Zn_Hf near the a-HfO₂/a-InGa₃Zn₂O₈ interface, a-HfO₂, 2.5 Å from interface 2, 6-fold O-coordinated site, E_F = VBM of a-InGa₃Zn₂O₈, μ referenced to hcp Zn and hcp Hf by HSE06 (remark: one site in one model; includes a wider rearrangement of the stack; a hybrid's energy for a metal is a doubtful reference; not checked against measurements) → formation energy for a defect charge of +3 4.52 eV, formation energy for a defect charge of +2 5.48 eV, formation energy for a defect charge of +1 7.19 eV